According to PBEsol on r2SCAN+rVV10 geometries, Ruddlesden-Popper Ca5Hf4O13 (stress-free, space group Cmc21, the ideal Ruddlesden-Popper cell's axes a ≤ b) (remark: not checked against measurements) has a mean Born effective charge of Ca along a of 2.40 e, a mean Born effective charge of Ca along b of 2.40 e, a mean Born effective charge of Ca along c of 2.44 e, a mean Born effective charge of Hf along a of 5.59 e, a mean Born effective charge of Hf along b of 5.59 e and a mean Born effective charge of Hf along c of 5.31 e.